Simulation summary

DD-r2SCAN run on monoclinic HfO2, Ir interstitial (Ir_{i}), net magnetization 1 μB (q = 0), 0 μB (q = -1), metastable geometry for q = -1 (remark: one charge is never the lowest (negative U); such values missed their lab check) finished: E_rel (q = 0, from the q = -1 geometry) = 1.38 eV, Huang–Rhys factor in charge state 0, starting from the geometry of charge state -1 = 46, effective vibrational energy ħΩ of the charge 0 state along the 0/-1 configuration coordinate = 25 meV, E_rel (q = -1, from the q = 0 geometry) = 1.43 eV, Huang–Rhys factor in charge state -1, starting from the geometry of charge state 0 = 45, effective vibrational energy ħΩ of the charge -1 state along the 0/-1 configuration coordinate = 27 meV